Computed values

La4N3F3 [P2/m], -4.5% biaxial strain in the (001) plane / HSEsol / calculated direct gap E_g,dir 1.832 eV
H₂TeO₄ [P2₁2₁2₁], -2.25% biaxial strain parallel to (001), zero out-of-plane strain / r2SCAN+D3(BJ) / electron effective mass m* 0.54 m₀